DFT results

* (110) face of tungsten with one ruthenium atom incorporated substitutionally in its first atomic layer: r2SCAN+rVV10 on rescaled rev-vdW-DF2 geometries (remark: the same calculation in rev-vdW-DF2 missed its lab check on pure metals) energy to replace one tungsten atom with ruthenium using the elemental solids as reservoirs -0.12 eV, segregation energy relative to the equivalent site 4.4 Å below the surface (negative if this site is favored) -0.96 eV
* (100) face of iridium with one germanium atom incorporated substitutionally in its first atomic layer: BEEF-vdW on rescaled rev-vdW-DF2 geometries (remark: the same calculation in rev-vdW-DF2 missed its lab check on pure metals; the real surface reconstructs, unlike this one) energy to replace one iridium atom with germanium using the elemental solids as reservoirs -1.14 eV, segregation energy relative to the equivalent site 3.8 Å below the surface (negative if this site is favored) -1.65 eV
* F in place of one Si atom in the top plane of the Si-terminated hexagonal MoSi2(10-11) surface, F relaxes off the site: r2SCAN+rVV10 on rescaled rev-vdW-DF2 geometries (remark: the same calculation in rev-vdW-DF2 missed its lab check on pure metals; metastable, as the impurity lies lower away from the site) E_f(F_Si) vs. HF(g) − 0.5 H2(g) and solid Si 0.37 eV, segregation energy relative to the equivalent site 4.5 Å below the surface (negative if this site is favored) -2.88 eV
* Br in place of one Co atom 4.0 Å below the ferromagnetic Co(0001) surface: r2SCAN+rVV10 on rescaled rev-vdW-DF2 geometries (remark: the same calculation in rev-vdW-DF2 missed its lab check on pure metals) substitution energy with Br referenced to HBr(g) − ½ H2(g) and Co to ferromagnetic bulk Co 3.42 eV
* As substituting for one Si atom in the outermost atomic layer of Si-terminated CoSi2(111): r2SCAN+rVV10 on rescaled rev-vdW-DF2 geometries (remark: the same calculation in rev-vdW-DF2 missed its lab check on pure metals; the thin clean slab is slightly more stable with its upper planes slid) ΔE_sub (As from AsH3(g) − 3/2 H2(g), Si to Si(s)) -1.28 eV, segregation energy relative to the equivalent site 6.1 Å below the surface (negative if this site is favored) -1.39 eV
* (110) face of molybdenum with one tin atom incorporated substitutionally in its first atomic layer: rev-vdW-DF2 (remark: this method missed its lab check on pure metals) energy to substitute tin for molybdenum, with solid α-tin and solid molybdenum as reservoirs -1.68 eV, segregation energy relative to the equivalent site 4.4 Å below the surface (negative if this site is favored) -2.34 eV
* Br incorporated at one Si lattice site lying 2.1 Å under the mixed Ru/Si termination of CsCl-type RuSi(110): r2SCAN+rVV10 on rescaled rev-vdW-DF2 geometries (remark: the same calculation in rev-vdW-DF2 missed its lab check on pure metals) E_f(Br_Si) vs. HBr(g) − 0.5 H2(g) and solid Si 5.31 eV, segregation energy relative to the equivalent site 4.2 Å below the surface (negative if this site is favored) -0.24 eV
* substitutional Ga on one Si site 3.2 Å below the Si-terminated Mo3Si(110) surface: RPBE on rescaled rev-vdW-DF2 geometries (remark: the same calculation in rev-vdW-DF2 missed its lab check on pure metals) ΔE_sub (Ga from GaH3(g) − 3/2 H2(g), Si to Si(s)) -0.56 eV
* Ru substituting for one Al atom in the outermost atomic layer of Al-terminated Al3Ti(110): BEEF-vdW on rescaled rev-vdW-DF2 geometries (remark: the same calculation in rev-vdW-DF2 missed its lab check on pure metals) energy to replace one aluminum atom with ruthenium using the elemental solids as reservoirs 0.58 eV, segregation energy relative to the equivalent site 5.4 Å below the surface (negative if this site is favored) 0.27 eV
* I in place of one Si atom 4.4 Å below the Si-terminated tetragonal WSi2(112) surface: r2SCAN+rVV10 on rescaled rev-vdW-DF2 geometries (remark: the same calculation in rev-vdW-DF2 missed its lab check on pure metals) E_f(I_Si) vs. HI(g) − 0.5 H2(g) and solid Si 4.57 eV
* Si-terminated MnP-type RhSi(011) with one Si atom replaced by Zn at a depth of 4.2 Å, axes b < a < c: BEEF-vdW on rescaled rev-vdW-DF2 geometries (remark: the same calculation in rev-vdW-DF2 missed its lab check on pure metals) energy to replace one silicon atom with zinc using the elemental solids as reservoirs 1.43 eV
* Cu_Rh defect 0.2 Å beneath the Al/Rh-terminated (110) surface of RhAl: r2SCAN+rVV10 on rescaled rev-vdW-DF2 geometries (remark: the same calculation in rev-vdW-DF2 missed its lab check on pure metals) energy to replace one rhodium atom with copper using the elemental solids as reservoirs 1.19 eV, segregation energy relative to the equivalent site 4.3 Å below the surface (negative if this site is favored) -0.95 eV
* Ag in place of one Ni atom in the top plane of the Ni-terminated δ-Ni2Si(100) surface, axes b < a < c: BEEF-vdW on rescaled rev-vdW-DF2 geometries (remark: the same calculation in rev-vdW-DF2 missed its lab check on pure metals; the clean slab may be magnetic) substitution energy of Ag for Ni relative to solid Ag and ferromagnetic bulk Ni 0.36 eV
* P substituting for one Si atom in the top layer of the Ni/Si-terminated NiSi(111) surface, axes b < a < c: r2SCAN+rVV10 on rescaled rev-vdW-DF2 geometries (remark: the same calculation in rev-vdW-DF2 missed its lab check on pure metals) ΔE_sub (P from PH3(g) − 3/2 H2(g), Si to Si(s)) -0.72 eV, segregation energy relative to the equivalent site 4.9 Å below the surface (negative if this site is favored) -0.68 eV
* Rh on Ta's site in amorphous TaB2, mean over sites: RPBE on r2SCAN geometries (remark: not checked against measurements; a learned potential made the glass) energy of substitution with Rh and Ta chemical potentials taken from the bulk elements 1.03 eV
* (110) face of niobium with one oxygen atom incorporated substitutionally in its first atomic layer, O relaxes off the site: r2SCAN+rVV10 on rescaled rev-vdW-DF2 geometries (remark: the same calculation in rev-vdW-DF2 missed its lab check on pure metals; metastable, as the impurity lies lower away from the site) reaction energy for substituting O for Nb, consuming H2O(g) and releasing H2(g) and Nb(s) -1.28 eV, segregation energy relative to the equivalent site 4.6 Å below the surface (negative if this site is favored) -1.39 eV